First-principles data

When the reaction Ru(tmm)(CO)3 → Ru(tmm)(CO)2* + CO (Ru(tmm)(CO)3 = tricarbonyl(trimethylenemethane)ruthenium) at a full inhibitor layer of butanoic acid (bound by nPrCOOH + NH2* → C4H7O2* + NH3; 4.3 per nm²) on amorphous Si3N4 with 4.3×10¹⁴ cm⁻² NH2 and 4.3×10¹⁴ cm⁻² NH (1.16 nm² cell, gas at 10 Pa) is calculated with transition-state theory on r²SCAN+rVV10 (remark: not checked against measurements; from a constrained structure, not a true saddle; its edge-sharing tetrahedra may be unusually reactive; one patch of a glass that a learned potential made; the slab has a lower form; with estimated vibrations), the log10 of the prefactor of the reaction from the adsorbed state in s⁻¹ (250 °C) is 13.5 and the log10 of the rate constant of the reaction from the adsorbed state in s⁻¹ (250 °C) is -20.4.

We ran transition-state theory on r²SCAN+rVV10 on the reaction Ru(tmm)(CO)3 → Ru(tmm)(CO)2* + CO (Ru(tmm)(CO)3 = tricarbonyl(trimethylenemethane)ruthenium) at a full inhibitor layer of pivalic acid (bound by tBuCOOH + OH* → C5H9O2* + H2O; 2.8 per nm²) on OH-terminated amorphous SiO2 (4.1 OH nm⁻²) (1.45 nm² cell, gas at 10 Pa) (remark: not checked against measurements; one patch of a glass that a learned potential made; the slab has a lower form; with estimated vibrations) and found that its log10 of the prefactor of the reaction from the adsorbed state in s⁻¹ (250 °C) is 11.9 and its log10 of the rate constant of the reaction from the adsorbed state in s⁻¹ (250 °C) is -12.8.

When the reaction HfCpCl3 → Hf(C5H5)Cl2* + Cl* (HfCpCl3 = trichloro(cyclopentadienyl)hafnium) at a full inhibitor layer of aniline (bound by aniline → C6H6N* + ½ H2; 1.9 per nm²) on bare Ru(0001) slab (1.57 nm² cell, gas at 10 Pa) is calculated with transition-state theory on r²SCAN+rVV10 (remark: not checked against measurements; an unconfirmed saddle; the inhibitors move aside, over an unknown barrier; with estimated vibrations), the log10 of the prefactor of the reaction from the adsorbed state in s⁻¹ (250 °C) is 13.1 and the log10 of the rate constant of the reaction from the adsorbed state in s⁻¹ (250 °C) is -5.5.

We ran transition-state theory on r²SCAN+rVV10 on the reaction [C6H6N]* + Ru(tmm)(CO)3 → [C6H6N]Ru(tmm)(CO)2* + CO (Ru(tmm)(CO)3 = tricarbonyl(trimethylenemethane)ruthenium) at a full inhibitor layer of aniline (bound by aniline + OH* → C6H6N* + H2O; 4.2 per nm²) on OH-terminated amorphous HfO2 (6.7 OH nm⁻²) (1.19 nm² cell, gas at 10 Pa) (remark: not checked against measurements; from a constrained structure, not a true saddle; one patch of a glass that a learned potential made; with estimated vibrations) and found that its log10 of the prefactor of the reaction from the adsorbed state in s⁻¹ (250 °C) is 13.2 and its log10 of the rate constant of the reaction from the adsorbed state in s⁻¹ (250 °C) is -28.2.

We ran transition-state theory on r²SCAN+rVV10 on the reaction [C8H20NSi]* + HfCl4 → Cl* + [C8H20NSi]HfCl3* at a full inhibitor layer of butyl(dimethylamino)dimethylsilane (bound by SiMe2(nBu)(NMe2) → SiC8H20N* + ½ H2; 2.0 per nm²), less one molecule per cell, on bare W(110) slab (1.48 nm² cell, gas at 10 Pa) (remark: not checked against measurements; from a constrained structure, not a true saddle; with estimated vibrations) and found that its log10 of the prefactor of the reaction from the adsorbed state in s⁻¹ (250 °C) is 11.8 and its log10 of the rate constant of the reaction from the adsorbed state in s⁻¹ (250 °C) is 2.6.

We ran transition-state theory on r²SCAN+rVV10 on the reaction O-H* + MoO2Cl2 → O-MoO2Cl* + HCl at a full inhibitor layer of ethanol (bound by EtOH + OH* → C2H5O* + H2O; 4.7 per nm²), less one molecule per cell, on OH-terminated amorphous Ta2O5 (4.7 OH nm⁻²) (1.27 nm² cell, gas at 10 Pa) (remark: not checked against measurements; from a constrained structure, not a true saddle; one patch of a glass that a learned potential made; the products lie above the transition state; the slab has a lower form; with estimated vibrations) and found that its log10 of the prefactor of the reaction from the adsorbed state in s⁻¹ (400 °C) is 13.2 and its log10 of the rate constant of the reaction from the adsorbed state in s⁻¹ (400 °C) is 9.6.

When the reaction Ru(tmm)(CO)3 → Ru(tmm)(CO)2* + CO* (Ru(tmm)(CO)3 = tricarbonyl(trimethylenemethane)ruthenium) at a full inhibitor layer of methanethiol (bound by MeSH → CH3S* + ½ H2; 6.2 per nm²) on TiN (100), bare (1.78 nm² cell, gas at 10 Pa) is calculated with transition-state theory on r²SCAN+rVV10 (remark: not checked against measurements; from a constrained structure, not a true saddle; with estimated vibrations), the log10 of the prefactor of the reaction from the adsorbed state in s⁻¹ (250 °C) is 11.3 and the log10 of the rate constant of the reaction from the adsorbed state in s⁻¹ (250 °C) is -3.7.

When the reaction SiH3(NiPr2) → C6H16NSi* + H* (by C-H scission; SiH3(NiPr2) = (diisopropylamino)silane) at a full inhibitor layer of butanethiol (bound by BuSH → C4H9S* + ½ H2; 6.1 per nm²), less one molecule per cell, on bare Cu(111) (1.48 nm² cell, gas at 10 Pa) is calculated with transition-state theory on r²SCAN+rVV10 (remark: not checked against measurements; with estimated vibrations), the log10 of the prefactor of the reaction from the adsorbed state in s⁻¹ (250 °C) is 12.4 and the log10 of the rate constant of the reaction from the adsorbed state in s⁻¹ (250 °C) is -13.0.

When the reaction O-H* + Ru(tmm)(CO)3 → O-Ru(CO)3(tmm·H)* (Ru(tmm)(CO)3 = tricarbonyl(trimethylenemethane)ruthenium) on OH-terminated amorphous Al2O3 (7.2 OH nm⁻²) (1.11 nm² cell, gas at 10 Pa) is calculated with transition-state theory on r²SCAN+rVV10 (remark: this method missed its lab check on sticking probabilities; a lower path may exist; one patch of a glass that a learned potential made; the slab has a lower form; with estimated vibrations), the log10 of the prefactor of the reaction from the adsorbed state in s⁻¹ (250 °C) is 11.8 and the log10 of the rate constant of the reaction from the adsorbed state in s⁻¹ (250 °C) is 2.9.

We ran transition-state theory on r²SCAN+rVV10 on the reaction [C4H7O]* + HfCl4 → Cl* + [C4H7O]HfCl3* at a full inhibitor layer of butanal (bound by butanal → C4H7O* + ½ H2; 5.9 per nm²) on bare Mo(110) (1.54 nm² cell, gas at 10 Pa) (remark: not checked against measurements; a higher saddle may lie on the way; an unconfirmed saddle; with estimated vibrations) and found that its log10 of the prefactor of the reaction from the adsorbed state in s⁻¹ (250 °C) is 12.5 and its log10 of the rate constant of the reaction from the adsorbed state in s⁻¹ (250 °C) is -4.8.

When the reaction Hf(NMe2)4 → Hf(NMe2)3* + NMe2* (Hf(NMe2)4 = tetrakis(dimethylamido)hafnium) at a full inhibitor layer of bis(dimethylamino)dimethylsilane (bound by SiMe2(NMe2)2 → SiC4H12N* + C2H6N*; 1.3 per nm²) on clean (001) surface of C54-type TiSi2 (1.57 nm² cell, gas at 10 Pa) is calculated with transition-state theory on r²SCAN+rVV10 (remark: not checked against measurements; the inhibitors move aside, over an unknown barrier; the slab has a lower form; with estimated vibrations), the log10 of the prefactor of the reaction from the adsorbed state in s⁻¹ (250 °C) is 8.1 and the log10 of the rate constant of the reaction from the adsorbed state in s⁻¹ (250 °C) is -22.0.

When the reaction [C6H5N]H* + Hf(NMe2)4 → [C6H5N]Hf(NMe2)3* + HNMe2 (Hf(NMe2)4 = tetrakis(dimethylamido)hafnium) at a full inhibitor layer of aniline (bound by aniline + OH* → C6H6N* + H2O; 2.7 per nm²), less one molecule per cell, on amorphous MoO3 slab with a surface OH density of 4.1 per nm², modeling the native oxide on molybdenum (1.46 nm² cell, gas at 10 Pa) is calculated with transition-state theory on r²SCAN+rVV10 (remark: not checked against measurements; a higher saddle may lie on the way; a structure isn't fully relaxed; from a constrained structure, not a true saddle; its electronic state is in doubt; one patch of a glass that a learned potential made; with estimated vibrations), the log10 of the prefactor of the reaction from the adsorbed state in s⁻¹ (250 °C) is 13.1 and the log10 of the rate constant of the reaction from the adsorbed state in s⁻¹ (250 °C) is 3.1.